Q: What does r2SCAN meta-GGA give for Ta5Cr [C2/m, no. 12] (+1% [001] uniaxial strain)?
A: The lattice constant a is 10.27 Å, the lattice constant b is 3.187 Å, the lattice constant c is 6.593 Å, the density is 15.53 g/cm³, the mean distance to the nearest neighbour is 2.727 Å and the shortest distance from Ta to its first shell of neighbours is 2.689 Å.

Q: What does r2SCAN+D3(BJ) give for TaPt2SSe5 [P3m1, no. 156]?
A: The lattice constant a is 3.614 Å, the lattice constant c is 17.06 Å, the density is 8.588 g/cm³, the mean distance to the nearest neighbour is 2.513 Å, the shortest distance from S to its first shell of neighbours is 2.411 Å and the longest distance from S to its first shell of neighbours is 2.411 Å.

Q: What does r2SCAN meta-GGA give for Ba2NF [R-3m, no. 166] (biaxially strained by +2.4% in the (0001) plane)?
A: The lattice constant a is 4.090 Å, the lattice constant c is 19.44 Å, the density is 5.441 g/cm³, the mean distance to the nearest neighbour is 2.826 Å, the shortest distance from N to its first shell of neighbours is 2.786 Å and the longest distance from N to its first shell of neighbours is 2.786 Å.

Task: estimate the r2SCAN meta-GGA result for La4Pd3O8 [I4/mmm] (-0.8% biaxial strain in the (001) plane).
Answer: lattice constant a 4.107 Å, lattice constant c 25.82 Å, density 7.650 g/cm³, mean distance to the nearest neighbour 2.210 Å, shortest distance from O to its first shell of neighbours 2.053 Å and longest distance from O to its first shell of neighbours 2.390 Å